Simulation summary

Formula  Space group  System  Method  Remark  Minimum phonon frequency over q-points commensurate with a small supercell at an average linear strain of 4% (excluding acoustic modes at Γ, imaginary given as negative) [THz]  Minimum phonon frequency over q-points commensurate with a small supercell at an average linear strain of 8% (excluding acoustic modes at Γ, imaginary given as negative) [THz]  Minimum phonon frequency over q-points commensurate with a small supercell at an average linear strain of 12% (excluding acoustic modes at Γ, imaginary given as negative) [THz]
cubic elemental ruthenium  Fm-3m  equitriaxial tensile stress state  r2SCAN meta-GGA  run without spin, though a magnetic state lies lower at the highest stress; past the first instability in r2SCAN  -2.61  -4.80  -5.44